Calculated properties

| Compound | System | Method | Remark | Size of the vacuum-level shift from one face to the other [eV] |
|---|---|---|---|---|
| free-standing (010) slab of antipolar orthorhombic (Pbca) HfO₂ with 6 cation layers | Miller indices referred to a 10.0 × 5.2 × 5.0 Å cell, 2 HF adsorbed per 50 Å² surface cell on each side | PBEsol on r2SCAN+rVV10 geometries | not checked against measurements; sensitive to the arrangement of H | 0.01 |
| free-standing (100) slab of antipolar orthorhombic (Pbca) Hf₀.₅Zr₀.₅O₂ with 6 cation layers | Miller indices referred to a 10.0 × 5.2 × 5.1 Å cell, alternating Hf and Zr planes, 2 HF adsorbed per 27 Å² cell on each surface | r2SCAN on r2SCAN+rVV10 geometries | not checked against measurements; sensitive to the arrangement of H | 0.00 |